Simulation summary

- Tl2PbCdSe4 in P3m1: DFT-HSE06 theoretical band gap 0.00 eV
- Be2OF2 in Cmc2_1: r2SCAN+rVV10 theoretical band gap 8.57 eV
- Lu2BeTiO6 in Pc: r2SCANh theoretical band gap 4.73 eV
- Zr(BH4)4 in P-43m: r2SCAN+rVV10 theoretical band gap 5.38 eV
- KBaCo2O4 in I-4: DFT-HSE06 theoretical band gap 2.35 eV
- Cr5MnAs2 in P-4m2, spin polarization neglected: DFT-PBE theoretical band gap 0.00 eV
- K4ZnFe2GeO8 in P1: DFT-r2SCAN theoretical band gap 2.35 eV
- Mg2ZnAs2 in P3m1: DFT-HSE06 theoretical band gap 1.08 eV
- beta-Cr2N in P-31m, no spin: DFT-r2SCAN theoretical band gap 0.00 eV [observed: Cr2N (P-31m): band gap 0 eV (metallic, no gap)]
- RbLi2ScSb2 in P-3m1: DFT-HSE06 theoretical band gap 0.98 eV
- ScZrBr4F2 in Cmmm: r2SCAN+rVV10 theoretical band gap 0.46 eV
- LiNiP3O9 in R3: r2SCAN+U theoretical band gap 5.02 eV
- Cs3Ag3P2 in R-3m: HSE06 with spin-orbit coupling theoretical band gap 2.11 eV
- Li3MnPS in I2_12_12_1: DFT-HSE06 theoretical band gap 2.19 eV
- orthorhombic CsSrCl3 in Pnma: DFT-HSE06 theoretical band gap 6.65 eV
- Tm2TeO6 in P321: r2SCAN+rVV10 (remark: 4f levels left out) theoretical band gap 4.06 eV
- Cd(VO)2(PO4)2 in Fdd2: r2SCAN+U theoretical band gap 1.65 eV
- TlCa2TaO6 in P2_1/c: DFT-HSE06 theoretical band gap 3.82 eV
- ordered K1.5Na0.5P3 in F222: r2SCAN+rVV10 theoretical band gap 0.77 eV
- CrO3 in Ama2: r2SCAN+rVV10 theoretical band gap 2.25 eV [observed: band gap 2.0 eV]
- MgIn2Te4 in I-4: DD-r2SCANH with spin-orbit coupling theoretical band gap 2.05 eV
- BC in C2/m: DFT-HSE06 theoretical band gap 4.14 eV
- Ba2Mn3As4 in Imm2: DFT-HSE06 theoretical band gap 0.32 eV
- CdAs2 in I4_122: DFT-r2SCAN theoretical band gap 0.62 eV [observed: band gap 1.0 eV (approximate value, crystalline)]